Calculated properties

According to ωB97M-V//ωB97X-D3(BJ), the gas-phase dissociation ZnEt(OiPr)⁺ → Zn(OiPr) + C2H5⁺ (remark: not checked against measurements) has a dissociation energy at 0 K of 2.24 eV. At the PBEsol + Boltzmann transport with a constant mean free path level, Pd3Ga7 (space group Im-3m) (r2SCAN structure) (remark: the same calculation in r2SCAN missed its lab check; the mean Hall coefficient's sign depends on the scattering that is assumed) shows an ordinary weak-field Hall coefficient at 295 K (negative if electron-like) of 2.15 ×10⁻¹⁰ m³/C. At the ωB97M-V//ωB97X-D3(BJ) level, gaseous TaF5(OMe2) (name: (dimethyl ether)pentafluorotantalum) shows a Ta 5d share of the extra electron's orbital in the relaxed anion of 73 %, a F 2p share of the extra electron's orbital in the relaxed anion of 18 %, a share of the extra electron's orbital in the relaxed anion that lies outside the free atoms' occupied shells of 9 % and a root-mean-square radius of the extra electron's orbital in the relaxed anion of 1.4 Å. According to transition-state theory on rev-vdW-DF2//r2SCAN+rVV10, MoO2Cl2 adsorbed on a full inhibitor layer of trichloro(propyl)silane (bound by Si(nPr)Cl3 → SiC3H7* + 3 Cl*; 2.0 per nm²), less one molecule per cell, on clean Mo(110) surface (1.54 nm² periodic slab, gas held at 10 Pa) (remark: not checked against measurements; the inhibitors move aside, over an unknown barrier; the reference layer relaxed to a lower form; with estimated vibrations) has a log10 of the equilibrium fractional coverage by the intact molecule, ignoring reactions (400 °C) of 0.0.